Computed values

LiO8 (Cm), at 3 GPa by HSE (remark: doubtful: it relaxed to a cell whose proportions differ from the given one's by over 8%) -> average DOS within approximately ±0.2 eV of the Fermi level 0.147 states/eV per atom
Y2RuCo3 (R-3m, No. 166), on the lattice of Sc2RuCo3 by LDA -> average DOS within approximately ±0.2 eV of the Fermi level 1.238 states/eV per atom, largest atomic spin magnetic moment 0.000 Bohr magnetons